Calculated properties

When Ni3 Rh1 (space group Pm-3m, no. 221) is calculated with PET-OMat-S (machine-learned potential), the polycrystalline longitudinal elastic wave velocity vl is 5.687 km s⁻¹, the transverse acoustic velocity vT in polycrystalline form is 3.034 km s⁻¹ and the Debye temperature ΘD from the average sound velocity is 444.0 K.